With r2SCAN, we obtain for strontium bismuth oxide (SrBi2O6) in P-31m, No. 162 an optical dielectric constant calculated with r2SCAN of 4.06.

Calculations on chalcopyrite As2BeGe with r2SCAN yield an optical dielectric constant calculated with r2SCAN of 11.14.

Calculations on AgSScSe in P3m1, No. 156 with r2SCAN yield an optical dielectric constant calculated with r2SCAN of 7.94.

Calculations on GaIS in Pca2_1, No. 29 with r2SCAN yield an optical dielectric constant calculated with r2SCAN of 4.69.

Calculations on SrTiN2 in P4/nmm with r2SCAN yield an optical dielectric constant calculated with r2SCAN of 7.26.

Calculations on Cu2CdSiTe3S in Cm with r2SCAN yield an optical dielectric constant calculated with r2SCAN of 9.79.

With r2SCAN, we obtain for Ca2CdS2Se in Cmcm, No. 63 an optical dielectric constant calculated with r2SCAN of 4.65.

With r2SCAN, we obtain for radium yttrium oxide (Ra3Y4O9) in R32, No. 155 an optical dielectric constant calculated with r2SCAN of 4.00.

Calculations on langasite-type Ba3Ga3NbO14Si2 with r2SCAN yield an optical dielectric constant calculated with r2SCAN of 3.38.

With r2SCAN, we obtain for tin tungsten oxide (Sn3WO6) in P1, No. 1 an optical dielectric constant calculated with r2SCAN of 3.90.

With r2SCAN, we obtain for Ge2TeSe2 in Cc an optical dielectric constant calculated with r2SCAN of 7.00.

With r2SCAN, we obtain for Cd5Se4S in P3m1 an optical dielectric constant calculated with r2SCAN of 6.19.

Calculations on calcium zirconium oxide (Ca2ZrO4) in Pbam, No. 55 with r2SCAN yield an optical dielectric constant calculated with r2SCAN of 3.83.

Calculations on Mg2RuH6 in Fm-3m with r2SCAN yield an optical dielectric constant calculated with r2SCAN of 4.81.

With r2SCAN, we obtain for Ga3NbO14Si2Sr3 in P321, No. 150 an optical dielectric constant calculated with r2SCAN of 3.30.

With r2SCAN, we obtain for magnesium chromium oxide (MgCrO4) in Cmcm, No. 63 an optical dielectric constant calculated with r2SCAN of 3.49.

With r2SCAN, we obtain for Al4O8Si in C2/m, No. 12 an optical dielectric constant calculated with r2SCAN of 2.91.

With r2SCAN, we obtain for magnesium zinc oxide (MgZn3O4) in Pm-3m, No. 221 an optical dielectric constant calculated with r2SCAN of 4.30.

Calculations on bismuth zinc vanadium oxide (BiZn2VO6) in Pnma, No. 62 with r2SCAN yield an optical dielectric constant calculated with r2SCAN of 4.46.

Calculations on AgIn5S4Se4 in P-42m, No. 111 with r2SCAN yield an optical dielectric constant calculated with r2SCAN of 6.56.

With r2SCAN, we obtain for CaZrV2O8 in I-4m2 an optical dielectric constant calculated with r2SCAN of 4.39.

Calculations on RuIn3 intermetallic in P4_2/mnm, No. 136 with r2SCAN yield an optical dielectric constant calculated with r2SCAN of 21.70.

Calculations on AlBCu2Se4 in I-4, No. 82 with r2SCAN yield an optical dielectric constant calculated with r2SCAN of 7.82.

Calculations on BiI2LaO2 in P4mm, No. 99 with r2SCAN yield an optical dielectric constant calculated with r2SCAN of 5.50.